First-principles data

1. Na3AgCl3Br [Pm-3m]: r2SCAN+D3(BJ) formation energy -1.73 eV atom⁻¹